First-principles data

Within DFT-HSE06, a V_O center in hexagonal germania (charge +1, spin 1/2, about C1 symmetry, nucleus: Ge with 4 O at 1.70 to 1.92 Å, part of the defect, 4.39 Å from the atom with the most spin) (remark: this charge is never the stable one; the isotropic part lacks core polarization) is found to have a ⁷³Ge isotropic HF parameter a of -0.05 MHz and a ⁷³Ge dipolar hyperfine constant T (A∥ = a_iso + 2T) of -0.04 MHz.